First-principles data

compound; case; theory; remark; coadsorption energy Eco-ads of both molecules before they react, negative if bound [eV]; E_rxn (separated products vs. separated reactants) [eV]; best-site reaction energy including product desorption, from separated reactants to separated products (best of the sites found) [eV]; reaction energy from separated reactants to adsorbed products, before desorption [eV]; energy required to desorb both gaseous products [eV]
hydroxylated α-cristobalite SiO₂(101) with 4.9 single silanols per nm²; "reaction O-Mn(iPr-amd)* + H2O + H2O → O-Mn(OH)* + HiPr-amd + H2O (co-reactant's ligand exchange; following O-H* + Mn(iPr-amd)2 → O-Mn(iPr-amd)* + HiPr-amd; the grafted Mn is bonded to one O and one OH of the surface; iPr-amd = N,N'-diisopropylacetamidinato), 1.63 nm² cell"; rev-vdW-DF2//r2SCAN+rVV10; not checked against measurements; -1.14; 0.59; 0.42; -1.33; 1.92